Simulation summary

Ba₃GeN (C2/m); r²SCAN+rVV10 shifted to the HSE06 gap; refractive index at 589 nm normal to the bc plane: 3.13; refractive index for 589 nm light polarised parallel to the c-axis: 3.35; RI at 589 nm (along b): 3.64
SbAsO4 (P21/c); r²SCAN shifted to the HSE06 gap; RI at 589 nm (along b): 2.02; n(589 nm) at 6° from c: 2.08; RI at 589 nm (almost normal to the bc plane): 2.14
Tl₂Cu₂US₄ (C2/m); r²SCAN shifted to the HSE06 gap; n(589 nm) at 5° from c: 2.74; RI at 589 nm (almost normal to the bc plane): 2.97; RI at 589 nm (along b): 3.00
HgVTeO₆ (C2/c); r²SCAN shifted to the HSE06 gap; n(589 nm) at 23° from c: 2.00; refractive index at 589 nm for light polarized at 30° to a: 2.17; RI at 589 nm (along b): 2.25
WMo₂Br₁₂ (P-31m); r²SCAN+U+rVV10 shifted to the HSE06 gap; n_⊥c (λ = 589 nm): 2.38; refractive index for 589 nm light polarised parallel to the c-axis: 2.58
C₁₈H₁₀Cl₂N₂ (P2₁/c); r²SCAN+rVV10 shifted to the HSE06 gap; n(589 nm) at 19° from c: 1.70; RI at 589 nm (along b): 2.08; refractive index at 589 nm for light polarized at 29° to a: 2.68
Li3Ca2TaSe6 (C2/m); r²SCAN shifted to the HSE06 gap; n (λ = 589 nm, E nearly ⊥ ab): 3.29; RI at 589 nm (along b): 3.67; refractive index at 589 nm for light polarized at 8° to a: 3.68
K₃Tl₃PtO₈ (R-3m); r²SCAN shifted to the HSE06 gap; n_⊥c (λ = 589 nm): 2.44; refractive index for 589 nm light polarised parallel to the c-axis: 2.04
Pb₃Te₂At₂ (C2/m); r²SCAN shifted to the HSE06 gap+SOC; RI at 589 nm (along b): 3.99; RI at 589 nm (almost normal to the bc plane): 4.15; n(589 nm) at 4° from c: 4.26
CaP2O6 (C2/c); r²SCAN shifted to the HSE06 gap; n(589 nm) at 5° from c: 1.55; RI at 589 nm (along b): 1.59; RI at 589 nm (almost normal to the bc plane): 1.59 [experiment: CaP2O6 (phase not stated): refractive index 1.595 (at 589 nm, in the basal plane, uniaxial form)]
nickel stannate (R-3); r²SCAN+U shifted to the HSE06 gap; n_⊥c (λ = 589 nm): 2.07; refractive index for 589 nm light polarised parallel to the c-axis: 2.04
Bi₂OS₂ (Ibam); r²SCAN+rVV10 shifted to the HSE06 gap; n_a(589 nm): 3.37; RI at 589 nm (along b): 4.57; refractive index for 589 nm light polarised parallel to the c-axis: 3.94